First-principles data

Within GAM, Cl substituting for S (next to 2 In and 1 Sc) in ScInS3 (Cc) (1 in 18) (remark: doubtful) is found to have a total spin moment ms of the cell of 0.194 μB and a maximum local spin moment of 0.034 μB.